{"compound": "amorphous ternary oxide containing indium and gallium in a mole ratio of 1 to 2", "system": "O atom (bonded to 3 Ga; 3.71 Å from the defect) at interstitial H (charge +1; as a hydroxyl; nearest metals Ga at 2.3 Å, In at 2.5 Å, In at 2.5 Å, Ga at 2.7 Å and Ga at 2.9 Å)", "method": "r2SCAN", "remark": "such values missed their lab check; a learned potential made the glass", "electric quadrupole coupling constant C_Q of the O-17 nucleus [MHz]": 5.53, "electric-field-gradient (EFG) asymmetry η": 0.11}